Calculated properties

When the band of the O-H stretch of OH bonded to Si (mixed with the O-H stretch of weakly hydrogen-bonded OH bonded to Si; the lower in wavenumber of 2 such; one mode per cell) at the reacting site before the step La-O-H* + HfCl4 → La-O-HfCl3* + HCl (earlier: LaCp3 binds at O-H and loses Cp as CpH, then H2O replaces the grafted group's Cp with OH, releasing CpH (twice)) on low-cristobalite SiO2(101) (single-silanol coverage: 4.9 nm⁻²) (cell covering 1.6 square nanometres) is calculated with r²SCAN+rVV10 (remark: not checked against measurements; other bonds also changed, which the equation doesn't show), the IR band intensity per simulation cell (electric field along the surface normal) is 0.6 km/mol.